r2SCAN run on F at the coincidence interface of Cu(111) with C-terminated 3C-SiC(-1-1-1), substituting on the most compressed Cu site, one solute atom per 0.72 nm², matched at 13:9 surface cells, rotated by 13.9°, SiC strained by -1.4% and -1.4% (remark: not checked against measurements; an idealized interface, with no sites tried inside the SiC) finished: segregation energy relative to a substitutional site in bulk Cu (negative = favorable segregation) = -0.51 eV
r2SCAN run on Pd-doped Σ17(410)[001] symmetric tilt grain boundary in fcc Cu, substituted for the most compressed Cu atom, one solute atom per 0.79 nm² of grain boundary (remark: this method missed its lab check) finished: segregation energy relative to a substitutional site in bulk Cu (negative = favorable segregation) = 0.37 eV